YPd2In2 [P21/m, monoclinic] was studied in DFT-r2SCAN, where its formation energy equals -0.75 eV/atom. Tl2RhW3O12 [C2/m, monoclinic] was studied in DFT-r2SCAN, where its formation energy equals -1.83 eV/atom. Within r2SCAN+rVV10, AgGa2Se4 [P-42m, tetragonal] is found to have a formation energy of -0.48 eV/atom. Within r2SCAN+rVV10, Na5NbS4Cl2 [Amm2, orthorhombic] is found to have a formation energy of -1.55 eV/atom. Within DFT-r2SCAN, Cu2ZnIn [P4/mmm, tetragonal] is found to have a formation energy of -0.01 eV/atom. Fe2WAl [P4/mmm] was studied in DFT-r2SCAN, where its formation energy equals -0.03 eV/atom. Within DFT-r2SCAN, TaNbZn [Cmme] is found to have a formation energy of -0.02 eV/atom. Within DFT-r2SCAN, SrTiNbIr2 [I-4m2, tetragonal] is found to have a formation energy of -0.62 eV/atom. Within r2SCAN+U, NaNi2RuO6 [R3, rhombohedral] is found to have a formation energy of -1.16 eV/atom. Pd21Sn2P6 [Fm-3m, cubic] was studied in DFT-r2SCAN, where its formation energy equals -0.51 eV/atom. Within r2SCAN+rVV10, C6H11NO2 [P-1] is found to have a formation energy of -0.37 eV/atom. Within DFT-r2SCAN, NiRh6Pt5 [Immm] is found to have a formation energy of -0.02 eV/atom. BaAgF4 [Cmcm] was studied in DFT-r2SCAN, where its formation energy equals -2.70 eV/atom. Sr2CuGe [P21/m] was studied in DFT-r2SCAN, where its formation energy equals -0.39 eV/atom. Within DFT-r2SCAN, CaAgAs [P4/nmm, tetragonal] is found to have a formation energy of -0.85 eV/atom. Ba2Ni2Ge [R-3m, rhombohedral] was studied in r2SCAN+rVV10, where its formation energy equals -0.30 eV/atom. Within r2SCAN+U+rVV10, RbLiMnBr4 [P21/m] is found to have a formation energy of -1.56 eV/atom. Within DFT-r2SCAN, Ti2NiPtCu2Al2 [P-4m2, tetragonal] is found to have a formation energy of -0.63 eV/atom. Within DFT-r2SCAN, CaAuIn [Pnma, orthorhombic] is found to have a formation energy of -0.77 eV/atom. Ca4AuAl [P21/m] was studied in DFT-r2SCAN, where its formation energy equals -0.36 eV/atom. C5H8O7P2S2 [C2/c, monoclinic] was studied in r2SCAN+rVV10, where its formation energy equals -0.89 eV/atom. Within r2SCAN+U, LiCoPaO4 [Imma, orthorhombic] is found to have a formation energy of -2.74 eV/atom. Within DFT-r2SCAN, Na3Mg2SbO6 [C2/m] is found to have a formation energy of -2.25 eV/atom. AlRhO3 [P63/mmc] was studied in DFT-r2SCAN, where its formation energy equals -2.08 eV/atom. Within r2SCAN+rVV10, Ba2InBiO [P21/m, monoclinic] is found to have a formation energy of -1.58 eV/atom. Within DFT-r2SCAN, Mn2BiTe [P-6m2, hexagonal] is found to have a formation energy of -0.23 eV/atom. Rb3La2DySe6 [C2/m, monoclinic] was studied in r2SCAN+rVV10, where its formation energy equals -2.07 eV/atom. Within r2SCAN+rVV10, La2AsIBr [P3m1, trigonal] is found to have a formation energy of -1.93 eV/atom. Within DFT-r2SCAN, ScIr2Al2 [P4/mbm] is found to have a formation energy of -0.94 eV/atom. La8Ir3AsTe4 [R-3m] was studied in r2SCAN+rVV10, where its formation energy equals -1.43 eV/atom. Within DFT-r2SCAN, SrPdCuP2 [I-4m2, tetragonal] is found to have a formation energy of -0.78 eV/atom. Ba2Pt4GaSn3 [P-4m2, tetragonal] was studied in DFT-r2SCAN, where its formation energy equals -0.84 eV/atom.